Calculated properties

## Pt₂RhSc (P4/mmm), +2% axial strain in the [100] direction
HISS results
volume per atom: 15.3 Å^3/atom